First-principles data

PET-OMat-S (machine-learned potential) run on ordered LiMg0.5Cd1.5ScTe4 [C2] finished: K_0 = 28 GPa
DFT-r2SCAN run on TlCoB2O6 [R-3], Mn substituting for Co, 1 in 4 (remark: doubtful: the cells may be in different spin or electronic states, so their differences needn't come from the stated change) finished: lattice constant a = 4.772 Å, lattice parameter c = 15.27 Å, change in average atomic volume = 5.126 %